Calculated properties

Compound, Symmetry, Method, Maximum site-projected spin moment [μ_B]
Ba₄NiSbO₈, Cmmm, LDA+U, 1.035